Calculated properties

| crystal | symmetry | case | functional | remark | result |
|---|---|---|---|---|---|
| BeMg3Se4 | I-42m | - | MS-B86bl | - | E_form -1.14 eV atom⁻¹ |
| InAlO₃ (indium aluminum oxide) | C2/m, no. 12 | - | HSE06+D3(BJ) | - | computed bandgap energy 3.71 eV |
| Sc₆CuAuIn₄ intermetallic | I4/mmm, no. 139 | -1.5% (001) biaxial strain | DFT-r2SCAN | - | ε⊥ (normal to the (001) plane) 2.201 % |
| Ti5Ge | Cmmm | - | GAM | - | E_form -0.24 eV atom⁻¹ |
| RbErTe₂ (rubidium erbium telluride) | R3̄m, no. 166 | at the lattice parameters of KErTe₂ | DFT-PBEsol | - | ⟨dNN⟩ 3.154 angstrom; Rb-site bond length averaged over the 6 nearest neighbours 3.504 angstrom |
| CsRbCa2AsSb | P4mm | - | DFT-PBEsol | without LO-TO splitting | highest phonon wavenumber at q = 0 (without LO–TO splitting) 207 cm⁻¹ |
| PbTiAlSnO₆ | Pm, no. 6 | - | DFT (LDA) | - | average DOS within approximately ±0.4 eV of the Fermi level 0.213 states/eV per atom |
| MgZnO2 | I41/amd | - | rigid-ion Morse (force field) | - | frequency of the lowest Γ-point optical mode (negative values denote imaginary frequencies) 172.8 cm⁻¹ |
| ordered Sc₀.₅In₀.₅N | R3m, no. 160 | ε_[0001] = +0.75%, uniaxial | GW (G₀W₀@HSE06) | - | computed smallest valence-to-conduction band gap at the same k-point 2.441 eV |
| Sr₂CuO₂F₂ | I4/mmm, no. 139 | - | DFT-HSE06 | without LO-TO splitting | highest phonon wavenumber at q = 0 (without LO–TO splitting) 467 cm⁻¹ |
| ScAgSSe | Cm, no. 8 | -2% (010) biaxial strain | WC | - | computed bandgap energy 0.67 eV |
| AgTlGeF6 | P312 | - | DD-r2SCANH | - | computed bandgap energy 7.73 eV |